Calculated properties

Within CCSD(T)//PBE0-D3(BJ), the gas-phase reaction TaF5 + NH3 → TaF4(NH2) + HF (remark: not checked against measurements; the saddle lies below the separated products; the barrier from the reactants' complex may be much higher) is found to have a one-step activation enthalpy at 298 K relative to the separated reactants of 45.5 kJ/mol.
Within hybrid DFT (HSE06), CaPtIn in Pnma (r2SCAN structure, axes b < a < c) is found to have an areal ballistic conductance for transport normal to the (001) plane of 0.360 ×10¹⁵ S/m², an areal ballistic conductance for transport normal to the (100) plane of 0.402 ×10¹⁵ S/m², an areal ballistic conductance for transport normal to the (010) plane of 0.542 ×10¹⁵ S/m², an areal ballistic conductance for transport normal to the (110) plane of 0.535 ×10¹⁵ S/m², an areal ballistic conductance for transport normal to the (101) plane of 0.393 ×10¹⁵ S/m² and an areal ballistic conductance for transport normal to the (011) plane of 0.517 ×10¹⁵ S/m².
Within scalar-relativistic Hartree-Fock, the nitrogen–xenon neutral-atom pair in isolation (lowest electronic state found, relative to the separate atoms) (remark: not checked against measurements) is found to have an E_int at R = 0.2 Å of 7036.5 eV, an E_int at R = 0.25 Å of 4349.8 eV, an E_int at R = 0.3 Å of 2871.5 eV, an E_int at R = 0.35 Å of 2006.7 eV, an E_int at R = 0.4 Å of 1455.5 eV and an E_int at R = 0.45 Å of 1072.7 eV.
thermal (plasma-free) ALD of Ru on Ru(0001), Ru(dmbd)(CO)3 + N2O chemistry (doses: 10 Pa for 2 s then 100 Pa for 10 s, with 5 s purges, dmbd: 2,3-dimethylbutadiene) was studied in a mean-field microkinetic model on r2SCAN+rVV10//rev-vdW-DF2 (worse than guessing on published processes) (remark: this model missed its lab check; the model has no sink for the precursor's carbon, so any that stays limits growth; self-limited growth), where its net Ru GPC at 400 °C equals 3.4 atoms/nm².
Bis(ethylbenzene)molybdenum adsorbed on a full inhibitor layer of ethanol (bound by EtOH → C2H5O* + ½ H2; 6.7 per nm²) on clean W(110) (1.48 nm² cell) was studied in r2SCAN+rVV10, where its shortest H(molecule)–H(inhibitor) distance equals 2.18 Å, its elevation of the precursor's Mo above the highest non-hydrogen atom of the undisturbed layer equals 3.7 Å and its total Bader charge of the adsorbed molecule equals 0.02 e.
Within PBEsol on r2SCAN geometries, interstitial Sb in amorphous Ta2N (relaxed from the largest voids, mean over sites) (remark: not checked against measurements; a learned potential made the glass; the glass settled further at some sites) is found to have a solution energy relative to bulk Sb of 0.15 eV.
The reaction O-H* + SiMe3(NEt2) → O-SiMe3* + HNEt2 (SiMe3(NEt2) = (diethylamino)trimethylsilane) on amorphous HfO2 with 6.7 OH per nm² (1.19 nm² cell) was studied in rev-vdW-DF2//r2SCAN+rVV10 (remark: not checked against measurements; one patch of a glass that a learned potential made), where its adsorbed-product state energy with respect to the isolated reactants equals -1.13 eV, its E(separated products) − E(separated reactants) equals -0.66 eV, its reaction energy between isolated reactants and isolated products, surface annealed equals -0.76 eV and its E_des of the gaseous product equals 0.47 eV.
Within DFT (r2SCAN), O vacancy in the vicinity of the a-InGaZn4O7/a-Al2O3 interface (6.7 Å into the amorphous InGaZn4O7 from interface 2, total charge 0, reaction: the O vacancy + H2 → 2 H on its cations) (remark: one path at one site in one model; the products have a lower arrangement; not checked against measurements) is found to have a formation energy of the final state from the neutral site and gas-phase H2 of 0.51 eV.
Within rev-vdW-DF2 with HSE06 band edges, substitutional antimony on the cadmium site in cubic CdS in F-43m (with the pure elements as reservoirs) (remark: not checked against measurements) is found to have a formation energy (E_F = E_g/2) of 1.44 eV and a most stable charge state with the Fermi level at midgap of 1 e.
Within r2SCAN+rVV10, a pseudomorphic Rh overlayer on Hf(0001) (3 monolayers) (remark: the slab's magnetism may be an artefact) is found to have a vacuum level relative to the Fermi level of 4.50 eV, a minimum first-layer–substrate Hf distance of 2.61 Å, a magnitude of the topmost atomic layer's Hirshfeld magnetic moment per atom (spin only) of 1.46 μB and a d-band center of the top layer relative to the Fermi level of -1.61 eV.
Within PBEsol on r2SCAN+rVV10 geometries, a free-standing (001) film of 2 cation layers cut from polar orthorhombic (Pca21) ZrO2 (polar axis c, 1×2 cell, with 1 × (O²⁻ added on the positive face and O²⁻ taken off on the negative face) per 53 Å² cell, faces named by its polarization as cut) (remark: not checked against measurements; the film left that phase as it relaxed, and what it became depends on the search; rough, as the bare film leaves this phase) is found to have an energy change relative to the bare film per pair of surface charges added (negative = favorable) of 0.091 eV.
The reaction O(surface) + H2S(g) → S(surface) + H2O(g) on initially bare surface of amorphous InGaZnO4 with sulfur replacing 3.4 oxygen atoms per square nanometer (1.16 nm² cell) was studied in rev-vdW-DF2//r2SCAN+rVV10 (remark: not checked against measurements; one patch of a glass that a learned potential made), where its mean reaction energy between zero coverage and this coverage equals -1.16 eV and its average ΔE of reaction over the coverage range from 1.7 per nm² to the present coverage equals -1.01 eV.
The reaction Si-O + HF → Si-F + H-O of one molecule with one Si-O bond in a-SiOₓ (x = 1.75, Si40O70 model) (at one 1.63 Å bond picked for a low transition state, with the attacked Si bonded to 4 O, and the leaving O to 2 Si at an angle of 119° to the bond) was studied in PBE0-D3(BJ) on r2SCAN+rVV10 geometries (remark: barely checked against measurements; the glass is a bond-switching model; probably about 0.2 eV too low, to judge by coupled cluster on molecules; the attacked bond doesn't fully break), where its transition state energy E_TS (referenced to the free gas and pristine glass) equals 0.60 eV and its E_a (from the molecule's lowest state next to the bond) equals 0.82 eV.
Within ωB97M-V/SMD//B3LYP-D4 with no outer waters, the [InF6]³⁻ anion in water (octahedral, singlet) is found to have a HOMO energy of -10.944 eV, an ε_LUMO (orbital may be diffuse) of 0.646 eV, a continuum solvation energy of -1838.4 kJ/mol and a dipole moment about the center of mass of 0.02 D.
The recoil ejection of Al from the surface of bare α-Al2O3(1-102) (kick along the outward normal to the Al atom, which has 5 Al-O bonds to the surface and lies 0.41 Å below the highest atom, 1.22 nm² cell at 0 K, one trajectory after a recoil of 19.8 eV) was studied in r2SCAN molecular dynamics, where its net upward shift of the aluminum atom 4.59 fs into the trajectory equals 0.54 Å, its net upward shift of the aluminum atom 9.53 fs into the trajectory equals 1.07 Å, its net upward shift of the aluminum atom 14.11 fs into the trajectory equals 1.52 Å, its net upward shift of the aluminum atom 20.33 fs into the trajectory equals 2.05 Å, its net upward shift of the aluminum atom 27.47 fs into the trajectory equals 2.58 Å and its net upward shift of the aluminum atom 33.87 fs into the trajectory equals 3.01 Å.
Within r2SCAN+rVV10, the band of the skeletal bend at N bonded to two C and Si (mixed with the motion of the slab's own bonds; the higher in wavenumber of 2 such; one mode per cell) at the reacting site after the step Hf(NEtMe)4 → Hf(NEtMe)3* + NEtMe* on Si(100)-p(2×2) (clean, buckled dimers) (1.2 nm² cell) (remark: the product may have lower forms; less sure, as it couples to atoms that were held) is found to have a harmonic vibrational frequency of 439 cm⁻¹ and a vibrational wavenumber in the harmonic approximation with hydrogen exchanged for deuterium of 404 cm⁻¹.
the gas-phase dissociation AlH2(SMe) → AlH2 + SMe was studied in CCSD(T)//ωB97X-D3(BJ) (remark: not checked against measurements), where its bond dissociation energy D_0 equals 3.91 eV.
An O atom (bonded to 4 In; 3.05 Å from the defect) at an O vacancy holding one H (charge -1; as H on metal; the missing O was bonded to 3 In; nearest metals In at 1.8 Å, In at 1.9 Å, In at 2.1 Å, Ga at 3.5 Å and In at 3.7 Å) in amorphous In-Ga-Zn oxide (In:Ga:Zn = 3:1:1) was studied in LAK on r2SCAN geometries (remark: such values missed their lab check; a learned potential made the glass; it may ionize in a larger cell; metals trap two of the electrons, and in HSE06 such forms are almost never as stable as charge +1), where its ¹⁷O QCC (C_Q) equals 1.31 MHz.
Within DFT (r2SCAN), a Ga atom (bonded to 4 O; 3.86 Å from the defect) at interstitial H (charge -1; as H on metal; nearest metals Ga at 1.5 Å, Ga at 2.3 Å, Ga at 3.0 Å, Ga at 3.4 Å and Ga at 3.5 Å) in Ga2O3 in the amorphous state (remark: not checked against measurements; a learned potential made the glass; usually not the lowest form at this charge; includes a lasting rearrangement of the glass; without the cell's charged background, about 0.2 eV higher per unit of positive charge; with the core hole its sign may differ) is found to have an initial-state ΔBE(Ga 1s) vs. the Ga mean in the defect-free film of 0.14 eV and an initial-state Ga 1s core-level shift (CLS) from the same atom's binding energy in the pristine structure of 0.04 eV.
A surface O atom (bonded to Al, and to Si of the adsorbate; level with the adsorbate-free surface's top heavy atom) beside reacted SiCl4 (split into Cl3Si (on O) and Cl (with no bond to the surface)) on AlN(10-10), with one OH on each top Al and one H on each top N (coverage 1.08 per nm²) was studied in r2SCAN+rVV10 (remark: the surface is metastable, as it has a lower form; other products may be lower), where its d_O-Al equals 1.72 Å and its length of the O-Si bond to the adsorbed species equals 1.59 Å.
gaseous Zn(tBu)⁻ (singlet, anion of: (tert-butyl)zinc) was studied in ωB97X-D3(BJ), where its vibrational zero-point energy equals 3.212 eV.
A silicon interstitial defect in alpha-Ge (neutral, 1e20 defects/cm³) was studied in r2SCAN + T-matrix and Boltzmann transport (remark: this method missed its lab check), where its relative decrease in lattice thermal conductivity κ_L at 300 K equals 51 % and its defect-induced thermal resistivity at 300 K equals 17 m K/kW.
Within PBEsol (partly with r2SCAN force constants) + T-matrix and Boltzmann transport, substitutional silicon on the arsenic site in zinc-blende GaAs in F-43m (charge -1, no free-carrier scattering, 1e20 defects/cm³) (remark: the same calculation in r2SCAN missed its lab check on dopants that give free carriers; the defect's scattering is probably a little low) is found to have a relative decrease in lattice thermal conductivity κ_L at 300 K of 13 % and a defect-induced thermal resistivity at 300 K of 4.2 m K/kW.
Within vdW-DF2, HF/Ir(111), clean surface (coverage 0.98 per nm², intact) (remark: the same calculation in r2SCAN+rVV10 missed its lab check) is found to have an E_ads (negative for stable adsorption) of -0.15 eV.